Simulation summary

When In4Ga2Sb3As3 (Cm, monoclinic) is calculated with DFT-PBEsol, the formation energy is -0.1 eV per atom.

When SrZrAs2 (R-3m, rhombohedral) is calculated with PET-MAD-S 1.6 (machine-learned potential), the formation energy is -1.4 eV per atom.

When Ga2PAs (Cm, monoclinic) is calculated with PET-OMAD-S (machine-learned potential), the formation energy is -0.4 eV per atom.

When Sc2Ga2As3N (I4/mmm, tetragonal) is calculated with DFT-PBEsol, the formation energy is -0.7 eV per atom.

When WHfS2Te2 (P-6m2, hexagonal) is calculated with DFT (LDA) (remark: doubtful: it includes the strain energy of another functional's geometry), the formation energy is -0.7 eV per atom.

We ran DFT-PBE on Ir2PtNiSi4 (Pm, monoclinic) (remark: doubtful: it includes the strain energy of another functional's geometry) and found that its formation energy is -0.6 eV per atom.

We ran MACE-MPA-0 (machine-learned potential) on CdZnTeSe (I212121, orthorhombic) and found that its formation energy is -0.6 eV per atom.

When VCoB2 (I-4m2, tetragonal) is calculated with DFT (LDA) (remark: doubtful: it includes the strain energy of another functional's geometry), the formation energy is -0.7 eV per atom.

When Nb3WO8 (Immm, orthorhombic) is calculated with DFT-PBE (remark: doubtful: it includes the strain energy of another functional's geometry), the formation energy is -2.3 eV per atom.

We ran DFT-PBEsol on a sheet of WMoS4 and found that its formation energy is -0.8 eV per atom.

When PbSc2Te4 (R-3m, rhombohedral) is calculated with r2SCAN+rVV10, the formation energy is -1.1 eV per atom.

We ran PET-MAD-S 1.6 (machine-learned potential) on InAl2AsSb2 (Cm) and found that its formation energy is -0.3 eV per atom.

When PbSnSSe (Pmm2, orthorhombic) is calculated with DFT-PBE, the formation energy is -0.5 eV per atom.

We ran DFT-PBE on La2GaScO6 (P4/mmm) and found that its formation energy is -3.1 eV per atom.

When Cd3SSe2 (I-4m2, tetragonal) is calculated with optB88-vdW, the formation energy is -0.7 eV per atom.

We ran DFT-PBEsol on SmMn2Si2 (I4/mmm) and found that its formation energy is -0.5 eV per atom.

We ran DFT (LDA) on InGaAlAs3 (P3m1) (remark: doubtful: it includes the strain energy of another functional's geometry) and found that its formation energy is -0.3 eV per atom.

When Mo4SSe4Te3 (Pm, monoclinic) is calculated with DFT (r2SCAN) (remark: doubtful: it includes the strain energy of another functional's geometry), the formation energy is -0.6 eV per atom.

We ran DFT-PBEsol on Cu6GeGa (Pmm2) and found that its formation energy is -0.1 eV per atom.

We ran AM05 on Li2Ga5 (P4/mbm) and found that its formation energy is -0.2 eV per atom.

We ran DFT-PBEsol on Na6CTe (P-6m2) and found that its formation energy is 0.2 eV per atom.

We ran vdW-DF-cx on MgHgSe2 (R-3m) and found that its formation energy is -0.8 eV per atom.

When scheelite-type hafnium germanate is calculated with DFT-PBE (remark: doubtful: it includes the strain energy of another functional's geometry), the formation energy is -2.5 eV per atom.

When CoIn2 (C2/c, monoclinic) is calculated with DFT-PBEsol, the formation energy is 0.0 eV per atom.